First-principles data

PET-MAD-S 1.6 (machine-learned potential) predicts that ordered AlGe0.5Si0.5 (space group Cm, monoclinic) has a lowest Γ-point phonon frequency excluding acoustic modes (imaginary reported as negative) of 52.28 cm^-1.
optB88-vdW gives Sc2Si3 (space group Imm2, orthorhombic) a DOS within ~0.2 eV of EF of 0.406 states/eV per atom.
PBEsol predicts that YInGa2N4 (space group I-4) has a lowest Γ-point phonon frequency excluding acoustic modes (imaginary reported as negative) of 148.9 cm^-1, a ⟨ε∞⟩ of 7.031 and a mean long-wavelength refractive index of 2.652.
PET-MAD-S 1.6 (machine-learned potential) predicts that SnZnAl (space group P63mc, hexagonal) has a ΔEf of 0.20 eV atom⁻¹.